Computed values

formula, space group, theory, theoretical VBM–CBM gap [eV], experiment
NaCrSi2O6, C2/c, r2SCAN+D3, 2.95, -
Eu3S4, I-43d, HSE06+D3, 0.00, "optical gap = 1.7 eV (Th3P4 type, optical absorption edge)"